DFT results

BaSrMg2Zn4Ge4 (C2/m) by LDA → density of states within about 0.4 eV of the Fermi level 0.200 states/eV per atom